Formula	Symmetry	Method	Modulus of rigidity (G) [GPa]	E-modulus [GPa]	measured
CrPt8	I4/mmm	r2SCAN	73	201	-
3R-LaCuO2	-	r2SCAN	27	75	-
AgSn2Se3	C2/m	r²SCAN+rVV10	22	58	-
Ni3Sn-type Ni3In	-	r2SCAN	65	173	-
PaFeAl	P-62m	r2SCAN	43	113	-
In7Ga8Al16CrO48	C2	r2SCAN	66	168	-
Mg3Au2Sn	P-3m1	r2SCAN	14	39	-
Bi2AsSe	R-3m	r²SCAN+rVV10	14	38	-
MoSI	F-43m	r²SCAN+rVV10	37	90	-
ThRu3Si2	P6/mmm	r²SCAN+rVV10	100	259	-
cubic GaAs	-	r²SCAN+rVV10	48	118	shear modulus 48.7 GPa, Young's modulus 120 GPa (zincblende)
MgGeTeO6	P-31c	r2SCAN	79	199	-
Ni8As	I4/mmm	r2SCAN	85	223	-
Ca2Pd2Al	C2/c	LDA	32	85	-
Sr5Ti5O13	P4/m	r2SCAN	80	200	-
Cs2PdAs2	Cmcm	r2SCAN	9	24	-
Th31Zr	Pm-3m	PBEsol	43	104	-
Ag2Ga2Se3S	C2	r²SCAN+rVV10	19	50	-
MoP4	C2/c	PBEsol	102	248	-
NaC6H3O5N2·H2O	C2	r²SCAN+rVV10	11	28	-
ReAlGe	I4mm	r2SCAN	164	390	-
KMg2Cd2As3	R-3m	r2SCAN	26	63	-
Pt2MnSi	Pnma	r2SCAN	43	118	-
Zn7Pd(O2)8	R-3	r2SCAN	68	178	-